Relaxed structures from a DFT study of these cases:
- the etch step (*Si)SiI3 + I2(g) → *SiI + SiI4(g) (I2 breaking the last Si-Si back bond; once the site has reacted with 2 HI) on Si(100)-(2×1), with one H on each dimer atom
- the etch step I2(g) → I (held as an anion, near the surface but with no covalent bond to it) + I (on a further Si), with the surface's Si-Si parted, and Si-H formed (the first reaction of I2 near the Si-Si back bond of (*Si)SiI3; once the site has reacted with 2 HI) on Si(100)-(2×1), with one H on each dimer atom

They can include metastable forms, forms that only their symmetry keeps from distorting, and reference structures, such as a clean host or a free molecule. Many lattices were held, and may come from another functional. Learned potentials proposed many of the starting structures, and made any amorphous part.

A slab (25 H, 1 I and 55 Si atoms), relaxed in r2SCAN+rVV10 with the first 32 atoms held:
81
Lattice="10.8715 0 0 0 10.8715 0 0 0 25" pbc="T T F"
H 0.806 0.806 6.006
H 6.239 0.804 6
H 1.912 1.912 6.006
H 7.35 1.914 6
H 3.524 3.524 6.006
H 8.957 3.522 6
H 4.63 4.63 6.006
H 10.068 4.632 6
H 0.804 6.239 6
H 6.242 6.242 6.006
H 7.348 7.348 6.006
H 1.914 7.35 6
H 3.522 8.957 6
H 8.959 8.959 6.006
H 4.632 10.068 6
H 10.066 10.066 6.006
Si 0 0 6.928
Si 5.436 0 6.928
Si 2.718 2.718 6.928
Si 8.154 2.718 6.928
Si 0 5.436 6.928
Si 5.436 5.436 6.928
Si 2.718 8.154 6.928
Si 8.154 8.154 6.928
Si 4.077 1.359 8.287
Si 9.513 1.359 8.287
Si 1.359 4.077 8.287
Si 6.795 4.077 8.287
Si 4.077 6.795 8.287
Si 9.513 6.795 8.287
Si 1.359 9.513 8.287
Si 6.795 9.513 8.287
Si 8.129 0.022 9.638
Si 5.447 2.693 9.648
Si 10.87 2.734 9.649
Si 8.177 5.413 9.62
Si 2.696 5.453 9.644
Si 0.029 8.116 9.636
Si 5.414 8.171 9.639
Si 2.728 0.017 9.665
Si 4.076 4.086 10.936
Si 6.815 6.789 10.903
Si 9.523 9.507 10.892
Si 1.393 1.432 11.011
Si 9.5 4.064 11.034
Si 6.781 1.349 11.075
Si 1.355 6.773 11.085
Si 4.063 9.513 11.052
Si 5.481 5.409 12.214
Si 8.158 8.159 12.217
Si 0.017 10.849 12.208
Si 8.167 2.707 12.44
Si 2.762 2.834 12.404
Si 10.808 5.426 12.453
Si 2.722 8.152 12.451
Si 5.412 10.85 12.463
Si 4.233 6.767 13.622
Si 9.529 1.196 13.656
Si 6.763 4.126 13.71
Si 9.422 6.872 13.713
Si 6.85 9.416 13.703
Si 1.281 9.558 13.709
Si 4.026 1.402 13.77
Si 1.181 3.956 13.832
H 3.509 5.771 14.436
Si 2.197 0.461 14.941
Si 0.394 2.05 14.937
Si 7.657 5.931 14.94
Si 5.958 7.635 14.931
Si 10.352 8.652 14.93
Si 8.626 10.326 14.915
Si 5.388 2.798 15.075
H 4.532 3.672 15.926
H 6.257 1.985 15.975
I 1.463 5.285 15.976
H 2.544 0.079 16.342
H 10.844 2.37 16.328
H 8.05 5.559 16.331
H 5.543 8.018 16.312
H 10.708 8.302 16.333
H 8.268 10.744 16.302

A slab (25 H, 5 I and 56 Si atoms), relaxed in r2SCAN+rVV10 with the first 32 atoms held:
86
Lattice="10.8715 0 0 0 10.8715 0 0 0 27.5" pbc="T T F"
H 0.806 0.806 6.005
H 6.239 0.804 6
H 1.912 1.912 6.005
H 7.35 1.914 6
H 3.524 3.524 6.005
H 8.957 3.522 6
H 4.63 4.63 6.005
H 10.068 4.632 6
H 0.804 6.239 6
H 6.242 6.242 6.005
H 7.348 7.348 6.005
H 1.914 7.35 6
H 3.522 8.957 6
H 8.959 8.959 6.005
H 4.632 10.068 6
H 10.066 10.066 6.005
Si 0 0 6.928
Si 5.436 0 6.928
Si 2.718 2.718 6.928
Si 8.154 2.718 6.928
Si 0 5.436 6.928
Si 5.436 5.436 6.928
Si 2.718 8.154 6.928
Si 8.154 8.154 6.928
Si 4.077 1.359 8.287
Si 9.513 1.359 8.287
Si 1.359 4.077 8.287
Si 6.795 4.077 8.287
Si 4.077 6.795 8.287
Si 9.513 6.795 8.287
Si 1.359 9.513 8.287
Si 6.795 9.513 8.287
Si 8.13 0.02 9.633
Si 5.439 2.699 9.645
Si 8.195 5.408 9.637
Si 2.684 5.453 9.646
Si 0.026 8.107 9.636
Si 5.414 8.172 9.631
Si 2.723 0.022 9.656
Si 0.004 2.737 9.653
Si 4.048 4.073 10.935
Si 6.809 6.787 10.894
Si 9.522 9.499 10.884
Si 1.388 1.424 11.009
Si 4.062 9.526 11.03
Si 6.793 1.365 11.056
Si 9.554 4.081 11.075
Si 1.335 6.758 11.099
Si 5.448 5.417 12.186
Si 8.163 8.146 12.206
Si 0.007 10.845 12.2
Si 8.191 2.717 12.42
Si 2.745 2.809 12.419
Si 2.696 8.17 12.403
Si 5.419 10.869 12.425
Si 10.856 5.418 12.58
Si 6.767 4.135 13.642
Si 4.15 6.762 13.577
Si 6.835 9.425 13.643
Si 9.54 1.212 13.651
Si 1.272 9.55 13.692
Si 4.039 1.385 13.757
Si 9.385 6.867 13.762
Si 1.312 3.961 13.989
H 3.32 5.751 14.284
Si 2.236 0.409 14.933
Si 7.531 5.971 14.903
Si 5.872 7.676 14.858
Si 10.314 8.69 14.915
Si 8.582 10.353 14.894
Si 0.43 1.989 14.961
Si 5.335 2.898 14.997
H 4.443 3.948 15.551
H 6.066 2.254 16.123
H 5.544 8.106 16.244
Si 1.703 4.779 16.271
H 7.686 5.62 16.337
H 10.675 8.33 16.33
H 2.607 10.844 16.306
H 8.189 10.767 16.269
H 10.846 2.17 16.361
I 2.719 6.933 16.949
I 10.282 5.04 17.137
I 2.691 3.082 17.79
I 10.852 9.942 18.289
I 0.09 0.74 20.403

A slab (25 H, 5 I and 56 Si atoms), relaxed in r2SCAN+rVV10 with the first 32 atoms held:
86
Lattice="10.8715 0 0 0 10.8715 0 0 0 27.5" pbc="T T F"
H 0.806 0.806 6.005
H 6.239 0.804 6
H 1.912 1.912 6.005
H 7.35 1.914 6
H 3.524 3.524 6.005
H 8.957 3.522 6
H 4.63 4.63 6.005
H 10.068 4.632 6
H 0.804 6.239 6
H 6.242 6.242 6.005
H 7.348 7.348 6.005
H 1.914 7.35 6
H 3.522 8.957 6
H 8.959 8.959 6.005
H 4.632 10.068 6
H 10.066 10.066 6.005
Si 0 0 6.928
Si 5.436 0 6.928
Si 2.718 2.718 6.928
Si 8.154 2.718 6.928
Si 0 5.436 6.928
Si 5.436 5.436 6.928
Si 2.718 8.154 6.928
Si 8.154 8.154 6.928
Si 4.077 1.359 8.287
Si 9.513 1.359 8.287
Si 1.359 4.077 8.287
Si 6.795 4.077 8.287
Si 4.077 6.795 8.287
Si 9.513 6.795 8.287
Si 1.359 9.513 8.287
Si 6.795 9.513 8.287
Si 8.127 0.02 9.63
Si 0.005 2.735 9.647
Si 5.437 2.701 9.645
Si 8.195 5.413 9.643
Si 2.684 5.453 9.643
Si 0.03 8.1 9.633
Si 5.42 8.168 9.64
Si 2.723 0.022 9.652
Si 4.048 4.079 10.935
Si 6.816 6.786 10.922
Si 9.53 9.5 10.869
Si 1.395 1.431 11.001
Si 4.058 9.524 11.028
Si 6.789 1.363 11.052
Si 9.555 4.079 11.069
Si 1.334 6.751 11.1
Si 5.427 5.427 12.21
Si 8.185 8.172 12.225
Si 10.864 10.861 12.176
Si 8.17 2.737 12.407
Si 2.75 2.808 12.412
Si 2.689 8.169 12.4
Si 5.419 10.86 12.421
Si 0.036 5.36 12.586
Si 9.536 1.249 13.613
Si 4.136 6.785 13.605
Si 4.035 1.376 13.739
Si 6.714 4.104 13.656
Si 9.279 6.691 13.679
Si 6.835 9.421 13.655
Si 1.274 9.587 13.655
Si 1.38 3.948 14.037
H 3.281 5.801 14.317
Si 2.249 0.412 14.924
Si 0.426 1.987 14.947
Si 7.466 5.916 14.944
H 10.045 7.5 14.882
Si 5.865 7.686 14.894
Si 8.52 10.459 14.892
Si 5.333 2.828 15.031
Si 10.432 9.072 15.204
H 4.473 3.859 15.666
H 6.127 2.135 16.08
H 8.111 0.048 16.248
H 10.765 2.159 16.317
H 5.561 8.168 16.265
H 2.681 10.78 16.255
Si 1.898 4.586 16.374
H 7.754 5.565 16.355
I 10.456 5.157 17.058
I 3.216 6.487 17.223
I 0.4 9.231 17.491
I 2.569 2.632 17.764
I 2.974 10.346 19.258

A slab (25 H, 5 I and 56 Si atoms), relaxed in r2SCAN+rVV10 with the first 32 atoms held:
86
Lattice="10.8715 0 0 0 10.8715 0 0 0 27.5" pbc="T T F"
H 0.806 0.806 6.005
H 6.239 0.804 6
H 1.912 1.912 6.005
H 7.35 1.914 6
H 3.524 3.524 6.005
H 8.957 3.522 6
H 4.63 4.63 6.005
H 10.068 4.632 6
H 0.804 6.239 6
H 6.242 6.242 6.005
H 7.348 7.348 6.005
H 1.914 7.35 6
H 3.522 8.957 6
H 8.959 8.959 6.005
H 4.632 10.068 6
H 10.066 10.066 6.005
Si 0 0 6.928
Si 5.436 0 6.928
Si 2.718 2.718 6.928
Si 8.154 2.718 6.928
Si 0 5.436 6.928
Si 5.436 5.436 6.928
Si 2.718 8.154 6.928
Si 8.154 8.154 6.928
Si 4.077 1.359 8.287
Si 9.513 1.359 8.287
Si 1.359 4.077 8.287
Si 6.795 4.077 8.287
Si 4.077 6.795 8.287
Si 9.513 6.795 8.287
Si 1.359 9.513 8.287
Si 6.795 9.513 8.287
Si 8.123 0.012 9.629
Si 0.015 2.731 9.649
Si 5.434 2.691 9.643
Si 2.687 5.448 9.64
Si 8.19 5.424 9.637
Si 0.025 8.105 9.634
Si 5.416 8.186 9.646
Si 2.724 0.024 9.659
Si 4.036 4.059 10.929
Si 6.826 6.812 10.918
Si 9.518 9.493 10.879
Si 1.404 1.433 11.017
Si 9.549 4.081 11.047
Si 6.756 1.322 11.052
Si 1.353 6.771 11.087
Si 4.068 9.549 11.054
Si 5.433 5.428 12.149
Si 10.861 10.853 12.174
Si 8.158 2.703 12.34
Si 8.143 8.222 12.27
Si 2.784 2.775 12.448
Si 2.719 8.166 12.411
Si 0.046 5.383 12.544
Si 5.399 10.862 12.513
Si 6.718 4.074 13.543
Si 9.494 1.239 13.575
Si 4.155 6.741 13.585
Si 9.282 6.685 13.634
Si 1.31 9.603 13.657
Si 6.767 9.406 13.8
Si 4.048 1.374 13.901
Si 1.342 3.955 13.981
H 3.248 5.738 14.198
H 10.06 7.511 14.835
Si 0.346 2.029 14.896
Si 7.507 5.817 14.855
Si 5.899 7.543 14.924
Si 8.494 10.485 14.915
Si 2.153 0.474 14.957
Si 5.277 3.016 15.026
Si 10.406 9.101 15.113
H 4.381 4.164 15.341
H 6.025 2.643 16.246
H 7.783 5.399 16.249
H 8.275 0.095 16.297
H 10.737 2.208 16.288
Si 1.784 4.697 16.28
H 2.259 10.869 16.347
H 5.679 7.706 16.37
I 5.173 10.534 16.607
I 2.967 6.731 16.986
I 10.386 5.07 17.17
I 10.764 9.081 17.53
I 2.739 2.884 17.666

A slab (25 H, 5 I and 56 Si atoms), relaxed in r2SCAN+rVV10 with the first 32 atoms held:
86
Lattice="10.8715 0 0 0 10.8715 0 0 0 27.5" pbc="T T F"
H 0.806 0.806 6.005
H 6.239 0.804 6
H 1.912 1.912 6.005
H 7.35 1.914 6
H 3.524 3.524 6.005
H 8.957 3.522 6
H 4.63 4.63 6.005
H 10.068 4.632 6
H 0.804 6.239 6
H 6.242 6.242 6.005
H 7.348 7.348 6.005
H 1.914 7.35 6
H 3.522 8.957 6
H 8.959 8.959 6.005
H 4.632 10.068 6
H 10.066 10.066 6.005
Si 0 0 6.928
Si 5.436 0 6.928
Si 2.718 2.718 6.928
Si 8.154 2.718 6.928
Si 0 5.436 6.928
Si 5.436 5.436 6.928
Si 2.718 8.154 6.928
Si 8.154 8.154 6.928
Si 4.077 1.359 8.287
Si 9.513 1.359 8.287
Si 1.359 4.077 8.287
Si 6.795 4.077 8.287
Si 4.077 6.795 8.287
Si 9.513 6.795 8.287
Si 1.359 9.513 8.287
Si 6.795 9.513 8.287
Si 8.129 0.019 9.632
Si 5.44 2.697 9.644
Si 8.194 5.408 9.638
Si 2.685 5.451 9.645
Si 0.026 8.107 9.636
Si 5.416 8.172 9.632
Si 2.724 0.022 9.655
Si 0.002 2.739 9.651
Si 4.051 4.072 10.934
Si 6.81 6.787 10.896
Si 9.517 9.497 10.883
Si 1.383 1.422 11.004
Si 4.067 9.528 11.03
Si 6.792 1.363 11.058
Si 9.553 4.079 11.077
Si 1.339 6.76 11.096
Si 5.453 5.413 12.189
Si 8.164 8.144 12.209
Si 0.001 10.845 12.195
Si 8.187 2.714 12.421
Si 2.746 2.802 12.409
Si 2.7 8.174 12.398
Si 5.422 10.865 12.433
Si 10.855 5.425 12.574
Si 6.769 4.13 13.648
Si 4.155 6.766 13.573
Si 9.531 1.206 13.65
Si 6.842 9.422 13.654
Si 1.263 9.544 13.68
Si 4.032 1.382 13.757
Si 9.394 6.875 13.764
Si 1.311 3.957 13.973
H 3.309 5.765 14.278
Si 2.223 0.403 14.924
Si 0.426 1.992 14.941
Si 7.546 5.963 14.904
Si 5.881 7.668 14.864
Si 10.332 8.681 14.936
Si 8.597 10.34 14.904
Si 5.311 2.909 14.99
H 4.411 3.976 15.504
H 6.002 2.268 16.137
H 5.548 8.097 16.25
H 10.856 2.199 16.343
Si 1.753 4.731 16.269
H 7.721 5.61 16.335
H 10.702 8.364 16.343
H 8.216 10.745 16.286
H 2.562 10.835 16.306
I 2.759 6.882 16.975
I 10.339 5.094 17.228
I 2.73 3.031 17.782
I 8.353 2.642 18.198
I 6.495 0.806 18.983

A slab (25 H, 5 I and 56 Si atoms), relaxed in r2SCAN+rVV10 with the first 32 atoms held:
86
Lattice="10.8715 0 0 0 10.8715 0 0 0 27.5" pbc="T T F"
H 0.806 0.806 6.005
H 6.239 0.804 6
H 1.912 1.912 6.005
H 7.35 1.914 6
H 3.524 3.524 6.005
H 8.957 3.522 6
H 4.63 4.63 6.005
H 10.068 4.632 6
H 0.804 6.239 6
H 6.242 6.242 6.005
H 7.348 7.348 6.005
H 1.914 7.35 6
H 3.522 8.957 6
H 8.959 8.959 6.005
H 4.632 10.068 6
H 10.066 10.066 6.005
Si 0 0 6.928
Si 5.436 0 6.928
Si 2.718 2.718 6.928
Si 8.154 2.718 6.928
Si 0 5.436 6.928
Si 5.436 5.436 6.928
Si 2.718 8.154 6.928
Si 8.154 8.154 6.928
Si 4.077 1.359 8.287
Si 9.513 1.359 8.287
Si 1.359 4.077 8.287
Si 6.795 4.077 8.287
Si 4.077 6.795 8.287
Si 9.513 6.795 8.287
Si 1.359 9.513 8.287
Si 6.795 9.513 8.287
Si 8.13 0.019 9.632
Si 5.441 2.695 9.644
Si 8.194 5.409 9.634
Si 2.684 5.453 9.645
Si 0.025 8.109 9.637
Si 5.414 8.173 9.632
Si 2.724 0.021 9.657
Si 0.004 2.737 9.652
Si 4.052 4.073 10.93
Si 6.813 6.79 10.893
Si 9.518 9.5 10.887
Si 1.387 1.423 11.009
Si 4.06 9.521 11.034
Si 6.791 1.359 11.057
Si 9.55 4.081 11.069
Si 1.339 6.761 11.096
Si 5.456 5.414 12.18
Si 8.161 8.148 12.213
Si 0.006 10.844 12.202
Si 8.191 2.714 12.413
Si 2.75 2.808 12.413
Si 2.697 8.166 12.414
Si 5.418 10.86 12.429
Si 10.847 5.429 12.564
Si 9.534 1.212 13.649
Si 6.774 4.133 13.635
Si 4.162 6.753 13.577
Si 6.828 9.418 13.659
Si 1.258 9.541 13.699
Si 4.04 1.383 13.756
Si 9.393 6.878 13.763
Si 1.302 3.968 13.964
H 3.34 5.724 14.27
Si 2.228 0.411 14.923
Si 0.432 2 14.944
Si 7.551 5.957 14.898
Si 5.882 7.653 14.875
Si 10.307 8.69 14.944
Si 8.582 10.352 14.896
Si 5.338 2.899 14.987
H 4.432 3.948 15.517
H 6.052 2.263 16.129
Si 1.652 4.863 16.218
H 2.566 -0.001 16.316
H 7.732 5.596 16.322
H 5.545 8.064 16.265
H 8.21 10.773 16.278
H 0.006 2.194 16.354
H 10.634 8.384 16.361
I 2.589 7.069 16.807
I 10.293 5.024 17.232
I 2.761 3.206 17.794
I 5.419 4.943 18.693
I 7.456 6.604 19.424

A slab (25 H, 5 I and 56 Si atoms), relaxed in r2SCAN+rVV10 with the first 32 atoms held:
86
Lattice="10.8715 0 0 0 10.8715 0 0 0 27.5" pbc="T T F"
H 0.806 0.806 6.005
H 6.239 0.804 6
H 1.912 1.912 6.005
H 7.35 1.914 6
H 3.524 3.524 6.005
H 8.957 3.522 6
H 4.63 4.63 6.005
H 10.068 4.632 6
H 0.804 6.239 6
H 6.242 6.242 6.005
H 7.348 7.348 6.005
H 1.914 7.35 6
H 3.522 8.957 6
H 8.959 8.959 6.005
H 4.632 10.068 6
H 10.066 10.066 6.005
Si 0 0 6.928
Si 5.436 0 6.928
Si 2.718 2.718 6.928
Si 8.154 2.718 6.928
Si 0 5.436 6.928
Si 5.436 5.436 6.928
Si 2.718 8.154 6.928
Si 8.154 8.154 6.928
Si 4.077 1.359 8.287
Si 9.513 1.359 8.287
Si 1.359 4.077 8.287
Si 6.795 4.077 8.287
Si 4.077 6.795 8.287
Si 9.513 6.795 8.287
Si 1.359 9.513 8.287
Si 6.795 9.513 8.287
Si 8.129 0.017 9.632
Si 5.439 2.694 9.642
Si 8.194 5.41 9.636
Si 2.683 5.452 9.644
Si 0.025 8.108 9.635
Si 5.415 8.175 9.634
Si 2.725 0.022 9.658
Si 0.006 2.738 9.653
Si 4.047 4.067 10.929
Si 6.812 6.793 10.896
Si 9.518 9.496 10.886
Si 1.391 1.426 11.013
Si 4.063 9.527 11.038
Si 6.785 1.356 11.054
Si 9.554 4.083 11.069
Si 1.337 6.763 11.094
Si 5.448 5.412 12.171
Si 8.16 8.151 12.219
Si 0.006 10.844 12.196
Si 8.186 2.711 12.399
Si 2.747 2.813 12.428
Si 2.699 8.168 12.407
Si 5.417 10.866 12.445
Si 10.853 5.431 12.568
Si 9.523 1.207 13.633
Si 6.771 4.127 13.617
Si 4.153 6.748 13.568
Si 6.83 9.422 13.671
Si 1.258 9.537 13.694
Si 4.046 1.397 13.782
Si 9.398 6.88 13.766
Si 1.306 3.985 13.98
H 3.324 5.735 14.274
Si 2.191 0.44 14.894
Si 0.396 2.023 14.931
Si 7.55 5.948 14.876
Si 5.886 7.635 14.85
Si 8.587 10.356 14.904
Si 5.357 2.912 15.006
Si 10.315 8.69 14.95
H 4.481 3.971 15.568
H 6.11 2.274 16.119
H 2.455 0.039 16.328
H 10.83 2.185 16.34
Si 1.682 4.816 16.26
H 7.678 5.591 16.311
H 5.572 7.985 16.255
H 8.223 10.796 16.281
H 10.677 8.381 16.359
I 2.705 6.969 16.918
I 10.268 5.056 17.148
I 4.455 10.422 17.616
I 2.695 3.122 17.771
I 6.554 9.476 19.033

A slab (25 H, 5 I and 56 Si atoms), relaxed in r2SCAN+rVV10 with the first 32 atoms held:
86
Lattice="10.8715 0 0 0 10.8715 0 0 0 27.5" pbc="T T F"
H 0.806 0.806 6.005
H 6.239 0.804 6
H 1.912 1.912 6.005
H 7.35 1.914 6
H 3.524 3.524 6.005
H 8.957 3.522 6
H 4.63 4.63 6.005
H 10.068 4.632 6
H 0.804 6.239 6
H 6.242 6.242 6.005
H 7.348 7.348 6.005
H 1.914 7.35 6
H 3.522 8.957 6
H 8.959 8.959 6.005
H 4.632 10.068 6
H 10.066 10.066 6.005
Si 0 0 6.928
Si 5.436 0 6.928
Si 2.718 2.718 6.928
Si 8.154 2.718 6.928
Si 0 5.436 6.928
Si 5.436 5.436 6.928
Si 2.718 8.154 6.928
Si 8.154 8.154 6.928
Si 4.077 1.359 8.287
Si 9.513 1.359 8.287
Si 1.359 4.077 8.287
Si 6.795 4.077 8.287
Si 4.077 6.795 8.287
Si 9.513 6.795 8.287
Si 1.359 9.513 8.287
Si 6.795 9.513 8.287
Si 8.129 0.02 9.633
Si 5.44 2.697 9.644
Si 8.194 5.408 9.638
Si 2.684 5.452 9.645
Si 0.026 8.107 9.635
Si 5.416 8.174 9.632
Si 2.724 0.022 9.655
Si 0.001 2.74 9.65
Si 4.05 4.072 10.933
Si 6.809 6.788 10.895
Si 9.517 9.496 10.882
Si 1.382 1.423 11.002
Si 4.066 9.528 11.031
Si 6.79 1.363 11.058
Si 9.552 4.08 11.076
Si 1.338 6.76 11.096
Si 5.45 5.415 12.186
Si 8.163 8.144 12.21
Si 0 10.846 12.194
Si 8.186 2.716 12.419
Si 2.744 2.801 12.408
Si 2.699 8.174 12.399
Si 5.421 10.866 12.434
Si 10.853 5.426 12.576
Si 9.528 1.206 13.647
Si 6.765 4.133 13.644
Si 4.153 6.766 13.574
Si 6.841 9.424 13.652
Si 1.261 9.546 13.679
Si 4.03 1.383 13.757
Si 9.392 6.876 13.767
Si 1.309 3.954 13.971
H 3.313 5.762 14.279
Si 2.222 0.403 14.923
Si 0.422 1.99 14.941
Si 7.541 5.964 14.902
Si 5.879 7.67 14.863
Si 10.33 8.683 14.937
Si 8.595 10.342 14.903
Si 5.318 2.902 14.988
H 4.429 3.961 15.535
H 6.031 2.243 16.112
H 5.549 8.102 16.248
H 10.845 2.193 16.341
Si 1.748 4.726 16.264
H 7.71 5.607 16.334
H 10.701 8.367 16.343
H 2.564 10.836 16.306
H 8.215 10.753 16.284
I 2.763 6.867 16.98
I 10.326 5.09 17.2
I 2.711 3.02 17.778
I 8.314 2.654 18.185
I 6.425 0.861 18.986
